DFT results

When Cu1 Ga1 Pt2 (Cmmm) is calculated with HSE06, the average DOS within approximately ±0.2 eV of the Fermi level is 0.224 states/eV per atom and the mean carrier speed at the Fermi energy is 10.40 10⁵ m/s.
When Ag5In (P-6m2) is calculated with HSE06, the average DOS within approximately ±0.2 eV of the Fermi level is 0.245 states/eV per atom.
We ran r²SCAN on Fe1 Ge1 Pd1 Rh1 (F-43m) and found that its average DOS within approximately ±0.2 eV of the Fermi level is 0.770 states/eV per atom, its mean carrier speed at the Fermi energy is 3.272 10⁵ m/s, its spin polarization P close to the Fermi level is -33.75 % and its largest local magnetic moment (spin contribution) is 3.222 μB.
When Mo1 V4 Zr1 (F-43m) is calculated with AM05, the average DOS within approximately ±0.2 eV of the Fermi level is 1.450 states/eV per atom.
We ran HSE06 on Ti3Nb (Amm2) and found that its average DOS within approximately ±0.2 eV of the Fermi level is 1.182 states/eV per atom and its mean carrier speed at the Fermi energy is 3.231 10⁵ m/s.
We ran r2SCAN+SOC on Hf1 La1 N2 (R-3m) and found that its average DOS within approximately ±0.2 eV of the Fermi level is 0.264 states/eV per atom and its mean carrier speed at the Fermi energy is 7.162 10⁵ m/s.
We ran HSE06 on LaScS2 (P4/mmm) (on the lattice of LaYS2) and found that its average DOS within approximately ±0.2 eV of the Fermi level is 0.565 states/eV per atom and its mean carrier speed at the Fermi energy is 6.515 10⁵ m/s.
When Au1 In1 Ni1 Sn1 (P3m1) (under biaxial strain of +0.75% in the (11-20) plane) is calculated with r²SCAN, the average DOS within approximately ±0.2 eV of the Fermi level is 0.497 states/eV per atom, the mean carrier speed at the Fermi energy is 7.724 10⁵ m/s, the directionally averaged bare plasma frequency is 6.988 eV, the product of resistivity and electron mean free path, averaged over directions is 9.211 10⁻¹⁶ Ω m² and the mean biaxial stress (tension positive) is 0.936 GPa.
When Rb2WOCl5 (I4mm) is calculated with r²SCAN, the average DOS within approximately ±0.2 eV of the Fermi level is 0.447 states/eV per atom.
We ran HSE06 on Ru2GaAl (Fm-3m) (on the lattice of Co2GaAl) and found that its average DOS within approximately ±0.2 eV of the Fermi level is 0.509 states/eV per atom and its mean carrier speed at the Fermi energy is 7.519 10⁵ m/s.
We ran PBEsol on Al1 As2 In2 N1 (Imm2) and found that its average DOS within approximately ±0.2 eV of the Fermi level is 0.091 states/eV per atom, its polycrystalline shear modulus in the Voigt-Reuss-Hill approximation is 30.01 GPa, its isotropic Young's modulus in the Voigt–Reuss–Hill (VRH) scheme is 80.05 GPa, its Poisson's ratio (Hill) is 0.334, its empirical Vickers hardness estimate is 4.531 GPa and its polycrystalline longitudinal elastic wave velocity v<sub>l</sub> is 4.660 km s⁻¹.
When Ca1 Cu1 Mg1 (P4/nmm) is calculated with r²SCAN, the average DOS within approximately ±0.2 eV of the Fermi level is 0.538 states/eV per atom, the directionally averaged bare plasma frequency is 5.686 eV, the bare in-plane plasma frequency ω<sub>p</sub>,ab is 6.225 eV, the intraband plasma frequency ω<sub>p</sub> (E ∥ c) is 4.415 eV, the product of resistivity and electron mean free path, averaged over directions is 11.45 10⁻¹⁶ Ω m² and the bulk resistivity × MFP, basal plane is 9.666 10⁻¹⁶ Ω m².
When Si6 V1 W1 Zr1 (Fmm2) is calculated with optB88-vdW, the average DOS within approximately ±0.2 eV of the Fermi level is 0.261 states/eV per atom.
We ran PBEsol on Cu3 F2 Se1 (Immm) (constrained to the Ag<sub>3</sub>SeF<sub>2</sub> lattice) and found that its average DOS within approximately ±0.2 eV of the Fermi level is 0.268 states/eV per atom.
When Ag1 Al1 Au1 Y1 (F-43m) is calculated with HSE06, the average DOS within approximately ±0.2 eV of the Fermi level is 0.310 states/eV per atom and the mean carrier speed at the Fermi energy is 8.147 10⁵ m/s.
When Ag1 Au1 La1 Pd1 (Pmmm) (constrained to the LaRhPdAu lattice) is calculated with PBEsol+SOC, the average DOS within approximately ±0.2 eV of the Fermi level is 0.698 states/eV per atom and the mean carrier speed at the Fermi energy is 4.053 10⁵ m/s.
When Pb5Sn3 (R3m) is calculated with PBEsol, the average DOS within approximately ±0.2 eV of the Fermi level is 0.208 states/eV per atom, the polycrystalline shear modulus in the Voigt-Reuss-Hill approximation is 13.73 GPa, the isotropic Young's modulus in the Voigt–Reuss–Hill (VRH) scheme is 36.21 GPa, the elastic stiffness c11 is 55.22 GPa, the elastic stiffness c12 is 24.29 GPa and the elastic stiffness c13 is 20.25 GPa.
When Mo1 N1 Nb1 (Pmn2<sub>1</sub>) is calculated with LDA, the average DOS within approximately ±0.2 eV of the Fermi level is 0.701 states/eV per atom.
We ran PBEsol on HfAu2Cu (P4/mmm) and found that its average DOS within approximately ±0.2 eV of the Fermi level is 0.647 states/eV per atom and its mean carrier speed at the Fermi energy is 4.571 10⁵ m/s.
When alpha-Sr<sub>2</sub>VO<sub>4</sub> (I4/mmm) is calculated with mBEEF, the average DOS within approximately ±0.2 eV of the Fermi level is 0.281 states/eV per atom, the spin polarization P close to the Fermi level is 99.64 % and the largest local magnetic moment (spin contribution) is 1.052 μB.
We ran r²SCAN on Au3 Mg1 Mo2 (P4/mmm) (constrained to the MgMo<sub>2</sub>Rh<sub>3</sub> lattice) and found that its average DOS within approximately ±0.2 eV of the Fermi level is 0.659 states/eV per atom, its directionally averaged bare plasma frequency is 6.030 eV, its bare in-plane plasma frequency ω<sub>p</sub>,ab is 6.925 eV, its intraband plasma frequency ω<sub>p</sub> (E ∥ c) is 3.631 eV, its product of resistivity and electron mean free path, averaged over directions is 8.518 10⁻¹⁶ Ω m² and its bulk resistivity × MFP, basal plane is 6.533 10⁻¹⁶ Ω m².
When O2 Pb1 V1 (R-3m) is calculated with LDA+U, the average DOS within approximately ±0.2 eV of the Fermi level is 0.121 states/eV per atom, the spin polarization P close to the Fermi level is 27.94 % and the largest local magnetic moment (spin contribution) is 1.842 μB.
When Pd1 Pt3 (I4/mmm) ((001) biaxial strain, ε<sub>∥</sub> = +3%, ε<sub>⊥</sub> = 0) is calculated with r²SCAN, the average DOS within approximately ±0.2 eV of the Fermi level is 1.844 states/eV per atom, the mean carrier speed at the Fermi energy is 2.840 10⁵ m/s, the E<sub>strain</sub> is 40.33 meV per atom and the mean biaxial stress (tension positive) is 12.94 GPa.
We ran r2SCAN+rVV10 on Mg3ZrRh4 (P4/mmm) and found that its average DOS within approximately ±0.2 eV of the Fermi level is 0.352 states/eV per atom.
We ran PBEsol on Pd1 Rh2 (I4/mmm) and found that its average DOS within approximately ±0.2 eV of the Fermi level is 1.732 states/eV per atom, its mean carrier speed at the Fermi energy is 3.453 10⁵ m/s, its polycrystalline shear modulus in the Voigt-Reuss-Hill approximation is 119.0 GPa, its isotropic Young's modulus in the Voigt–Reuss–Hill (VRH) scheme is 309.5 GPa, its elastic stiffness c11 is 427.6 GPa and its elastic stiffness c12 is 152.1 GPa.
We ran HSEsol on Hf1 Mo1 Rh1 Ta1 (P4mm) (constrained to the TaNbMoRh lattice) and found that its average DOS within approximately ±0.2 eV of the Fermi level is 0.326 states/eV per atom.
When Al2 Ga2 Sr1 Zn2 (R-3m) is calculated with r2SCAN+SOC, the average DOS within approximately ±0.2 eV of the Fermi level is 0.305 states/eV per atom.
When Ge2 Hg2 Sr1 (I4/mmm) is calculated with LAK, the average DOS within approximately ±0.2 eV of the Fermi level is 0.345 states/eV per atom.
We ran HSE06 on In7Zn2 (P-31m) (remark: doubtful) and found that its average DOS within approximately ±0.2 eV of the Fermi level is 0.313 states/eV per atom.
We ran HSE06 on Pt1 Ru1 (R-3m) (constrained to the PtCu lattice) and found that its average DOS within approximately ±0.2 eV of the Fermi level is 0.886 states/eV per atom and its mean carrier speed at the Fermi energy is 6.350 10⁵ m/s.
We ran optB88-vdW on Au1 Ba1 Mg2 Pt1 (I4mm) and found that its average DOS within approximately ±0.2 eV of the Fermi level is 0.419 states/eV per atom.
When Cu2 In1 O2 Sc1 Te2 (P4mm) (pressure: 5 GPa) is calculated with HSE06, the average DOS within approximately ±0.2 eV of the Fermi level is 0.188 states/eV per atom.